{"compound": "a-InGaZnO4 (cooling rate 270 K/ps)", "system": "In atom (bonded to 5 O at 2.05 to 2.39 Å), undefected host, quenched structure no. 2", "method": "r²SCAN", "remark": "such values missed their lab check, which had only other elements; a learned potential made the glass", "C_Q(¹¹⁵In) [MHz]": -252, "quadrupole asymmetry parameter η": 0.36}